Computed values

- SnSrSe₂ in R3̄m, no. 166: PET-OMat-S (machine-learned potential) bulk modulus 44 GPa
- Li₂SbPO₆ in R3̄, no. 148: PET-MAD-S 1.6 (machine-learned potential) bulk modulus 190 GPa
- Zn₃BeMg₂Te₆ in P3m1, no. 156: PET-MAD-S 1.6 (machine-learned potential) bulk modulus 43 GPa
- Pb₂GeSiO₈ in Cmm2, no. 35: r2SCAN bulk modulus 192 GPa